Simulation summary

Ag8Zn2Ga in C2/m, (111) surface by r2SCAN meta-GGA => workfunction 4.27 eV
NbPd2Pt in Pmmn, no. 59, (021) slab by r2SCAN meta-GGA => workfunction 4.73 eV
Sm2FeIr3 in R-3m, (11-26) surface by r2SCAN meta-GGA => workfunction 3.54 eV
HgSn3SbP in P21/m, no. 11, (20-1) slab by r2SCAN+rVV10 => workfunction 3.99 eV
Fe6Ga2Al in C2/m, no. 12, (10-1) slab by r2SCAN meta-GGA => workfunction 3.94 eV
Fe5Al6 in Immm, (100) surface by r2SCAN meta-GGA => workfunction 4.47 eV
TiTeSe in P21/m, (001) surface by r2SCAN+D4 => workfunction 5.16 eV
GdCoGa2 in Cmmm, no. 65, (131) slab by r2SCAN meta-GGA => workfunction 3.93 eV
LiRh2Ge in Fm-3m, (110) surface by r2SCAN meta-GGA => workfunction 4.17 eV
La5Al2 in C2/c, no. 15, (111) slab by r2SCAN meta-GGA => workfunction 2.67 eV
Sc4N3 in R-3m, no. 166, (0001) slab by r2SCAN meta-GGA => workfunction 4.71 eV
NdCoSi2 in Cmcm, (101) surface, no spin by r2SCAN meta-GGA => workfunction 3.85 eV
Ti2MoIr in Fm-3m, (111) surface by r2SCAN meta-GGA => workfunction 3.65 eV
V2Ga5 in P4/mbm, no. 127, (401) slab by r2SCAN meta-GGA => workfunction 4.58 eV
Fe2CoGe in Pmmn, (001) surface by r2SCAN meta-GGA => workfunction 4.76 eV
klockmannite CuSe in P63/mmc, (21-30) surface by r2SCAN meta-GGA => workfunction 5.24 eV
Sr2CuSi3 in Fmmm, no. 69, (010) slab by r2SCAN meta-GGA => workfunction 2.26 eV
Zr4SiC2 in Cmcm, (023) surface by r2SCAN+rVV10 => workfunction 3.62 eV
Mg2ZrSn in P4/nmm, (104) surface by r2SCAN meta-GGA => workfunction 3.96 eV
Hf2SnN MAX phase, (10-12) slab by r2SCAN meta-GGA => workfunction 3.86 eV
Mn3Cu in C2/m, no. 12, (10-1) slab by r2SCAN meta-GGA => workfunction 4.34 eV
SrPd3P2 in C2/m, no. 12, (11-2) slab by RPBE => workfunction 3.65 eV
Zr4PdCd in P4/mmm, no. 123, (103) slab by GGA-PBEsol => workfunction 4.03 eV
Tm3Ir2Si3 in Cmcm, (010) surface by r2SCAN meta-GGA => workfunction 3.08 eV
ScMoSi in Pnma, no. 62, (101) slab by r2SCAN meta-GGA => workfunction 3.64 eV
MgAlSi in Pnma, (101) surface by GGA-PBEsol => workfunction 3.79 eV
η2-CuAl, (31-3) slab by r2SCAN+rVV10 => workfunction 4.71 eV
Zr2TiRh3 in Immm, (110) surface by r2SCAN meta-GGA => workfunction 3.95 eV
Y2Co2Si2C in C2/m, no. 12, (001) slab by r2SCAN meta-GGA => workfunction 3.12 eV
BaCu4P2 in R-3m, no. 166, (10-14) slab by r2SCAN meta-GGA => workfunction 3.33 eV
calcium dodecaboride (CaB12) in Fm-3m, no. 225, (100) slab by r2SCAN meta-GGA => workfunction 5.28 eV
CaZrNi2As2 in P-3m1, (10-12) surface, no spin by r2SCAN+rVV10 => workfunction 3.74 eV